First-principles data

We ran ωB97X-D3(BJ) on gaseous FeI2(CO)3 (name: tricarbonyldiiodoiron) (remark: a ground state's spin is unsure) and found that its r(Fe-I) (center to ligand) is 2.523 Å, its shortest center-to-ligand Fe-C distance is 1.876 Å, its maximum centre-to-ligand Fe–C distance is 2.084 Å, its C-Fe-C bond angle (min.) is 95 °, its maximum C-Fe-C angle is 170 ° and its C-Fe-I bond angle (min.) is 89 °.